With r2SCAN with HSE06 band edges, we obtain for Ho at the Al position in aluminium fluoride (Cmcm) (site 8d at 0.25 0.25 0, in the growth that favours it most) a formation energy with the Fermi level at midgap of 1.71 eV. With r2SCAN with HSE06 band edges, we obtain for a Ti antisite on the Na site in CsNaTiO$_{3}$ (Cmcm) (in the growth that favours it most) a formation energy with the Fermi level at midgap of -1.41 eV.